Calculated properties

r2SCAN meta-GGA run on Sc5Se7(001) slab in C2/m, Se termination above Sc and, on the other side, Sc termination above Se finished: mean surface energy = 0.41 J/m², mean tensile surface stress averaged over directions = -0.9 N/m
HSE06 hybrid DFT run on C24H18CuN2O8(101) slab in P-1, NH (out of C5O2NH4) termination above C (out of C3OH), H (out of OH2) and C, from the bulk band edges finished: ionization energy = 5.72 eV
HSE06 hybrid DFT run on Tb3WO6(BO3) in P63, native O interstitial (remark: 4f levels left out) finished: transition level above valence band (+2/+1) = 0.73 eV, transition level below conduction band (+2/+1) = 4.13 eV, transition level above valence band (+1/0) = 1.14 eV, transition level below conduction band (+1/0) = 3.72 eV, transition level above valence band (0/-2) = 2.96 eV, transition level below conduction band (0/-2) = 1.90 eV
HSE06 hybrid DFT run on In6TeO12(10-11) slab in R-3, InO2 termination above In, from the bulk band edges finished: electron affinity = 5.18 eV
r²SCAN+rVV10 with HSE06 band edges run on Al2TeSe2 in I41md, Se vacancy, in the growth that favours it most finished: formation energy with Fermi level in mid gap = 1.74 eV
r2SCAN meta-GGA run on Y2ZnO4(001) slab in C2/m, O termination above Y, from the bulk band edges finished: electron affinity = 2.75 eV
DD-RSH-CAM run on CaGa2S4 in Fddd, Ga on S's site, site 32h at 0.0 0.34 0.5 (remark: further charges may be stable) finished: transition level above valence band (+3/+2) = 1.71 eV, transition level below conduction band (+3/+2) = 2.98 eV, transition level above valence band (+2/+1) = 1.76 eV, transition level below conduction band (+2/+1) = 2.93 eV, transition level above valence band (+1/-1) = 3.05 eV, transition level below conduction band (+1/-1) = 1.64 eV
HSE06 hybrid DFT run on beta-Mg2SiO4, P atom occupying a Si lattice site finished: transition level above valence band (+1/-1) = 4.90 eV, transition level below conduction band (+1/-1) = 1.73 eV
r2SCAN meta-GGA run on Heusler Pd2TiSn(111) slab, a half-occupied layer of Sn termination above Pd finished: outer atoms move out from slab middle (Sn) = -0.26 Å
r2SCAN meta-GGA run on Mn3FeSi4 in R3, (01-12) surface, ending in half a plane of Si over Si, MnSi and Fe finished: work function = 4.77 eV
r2SCAN meta-GGA run on TaRuSb in F-43m, (111) surface, ending in Ta over Ru, from the bulk band edges finished: electron affinity = 3.28 eV
r2SCAN meta-GGA run on NbCoP in Pnma, neutral vacant P site, P-rich finished: unrelaxed formation energy = 4.06 eV, change of net moment = -3.8 μB
r2SCAN meta-GGA run on Mn2B3 in Cmcm, (001) surface, ending in Mn2B3 over Mn2B3 finished: tensile surface stress averaged over directions = 4.1 N/m
r²SCAN+rVV10 with HSE06 band edges run on Cu2InAlTe4 in I-42m, Mg atom occupying an In lattice site finished: transition level above valence band (0/-1) = 0.05 eV, transition level below conduction band (0/-1) = 1.15 eV
r2SCAN meta-GGA run on Nb2AlC MAX phase, Si at infinite dilution (remark: it replaces Al; with a chemical potential of -0.49 eV for the replaced atom) finished: heat of solution from its element = -0.32 eV
r²SCAN+rVV10 run on Pb3SI3Br(100) slab in P21/m, I termination above I and Pb, from the bulk band edges finished: ionization energy = 6.33 eV
r2SCAN meta-GGA run on Na2Te2O5(001) slab in C2/c, O termination above Te, Na, 2 O, O, Te, Na, 2 O, Na, Te, O, 2 O, Na, Te, O and TeO, from the bulk band edges finished: ionization energy = 5.49 eV
r²SCAN with HSE06 band edges run on Bi14Mo5O36 in C2, vacant Bi site, site 4c at 0.24 0.0 0.81 (remark: further charges may be stable) finished: unpaired electrons (charge +1) = 2, unpaired electrons (charge -3) = 0.00
r²SCAN+rVV10 run on GeSe in Pnma finished: exfoliation energy = 29.7 meV/Å², exfoliation energy = 128 meV/atom, layer ionisation energy = 5.00 eV, layer electron affinity = 3.38 eV
HSE06 hybrid DFT run on TmOI in P4/nmm (remark: 4f levels left out) finished: computed layer band gap = 4.35 eV
r2SCAN meta-GGA run on La3ScO6(01-12) slab in R-3, O (out of LaO2) termination above LaO (out of LaO2) and La, from the bulk band edges finished: ionization energy = 5.56 eV
r²SCAN with HSE06 band edges run on Ca2ThSi8O20 in I422, F atom occupying an O lattice site, site 16k at 0.11 0.26 0.92 finished: transition level above valence band (+1/-1) = 5.18 eV, transition level below conduction band (+1/-1) = 1.61 eV
HSE06 hybrid DFT run on beta-Si3N4, pair made of an O interstitial defect and a C atom occupying a Si lattice site (remark: some electrons of C_Si–O_i(-6) may be the host's own; C_Si–O_i(-6) may not be converged; C_Si–O_i can rearrange into a lower defect) finished: net spin moment (charge -6) = 0 μB
r2SCAN meta-GGA run on HfO2 in Pca21, La on Hf's site next to Si on Hf's site (remark: the host may rearrange around La_Hf–Si_Hf(+1)) finished: binding energy (positive if they attract) (La_Hf(0) + Si_Hf(+1) → La_Hf–Si_Hf(+1)) = 0.75 eV
r²SCAN+rVV10 run on K2OsCOBr5 in Pnma, (001) surface, ending in O over Br, C, Br, Br and 2 K, from the bulk band edges finished: electron affinity = 5.49 eV
r²SCAN with HSE06 band edges run on MgHf2O5 in Cmcm, Li on Mg's site, in the growth that favours it most finished: formation energy with Fermi level at valence band top (charge +2) = 0.08 eV, formation energy with Fermi level at valence band top (charge 0) = 1.58 eV, formation energy with Fermi level at valence band top (charge -1) = 3.06 eV
r²SCAN+rVV10 with HSE06 band edges run on InGaAlSb3 in Imm2, H interstitial defect, in the growth that favours it most finished: formation energy with Fermi level at valence band top (charge +1) = 1.44 eV, formation energy with Fermi level at valence band top (charge 0) = 2.19 eV, formation energy with Fermi level at valence band top (charge -1) = 2.26 eV
r2SCAN meta-GGA run on Mg13Co(001) slab in C2/m, a half-occupied layer of Mg termination above Mg and 2 Mg finished: moment within spheres of topmost atoms (Co) = 1.61 μB
r2SCAN meta-GGA run on NbFeGe(011) slab in Amm2, a half-occupied layer of Fe termination above Ge and, on the other side, a half-occupied layer of Fe termination above NbFeGe finished: mean surface energy = 2.23 J/m², mean tensile surface stress averaged over directions = 1.7 N/m
r²SCAN with HSE06 band edges run on Ag2CdSiSe2S2 in C2, Ni atom occupying a Cd lattice site finished: unpaired electrons (charge 0) = 2, unpaired electrons (charge -1) = 1
r2SCAN meta-GGA run on Si, pair made of Te at a substitutional site and As at a substitutional site finished: transition level above valence band (+2/+1) = -0.11 eV
r2SCAN meta-GGA run on γ-Ca2SiO4(010) slab in Pnma, a half-occupied layer of Ca termination above O finished: outer atoms move out from slab middle (Ca) = -0.27 Å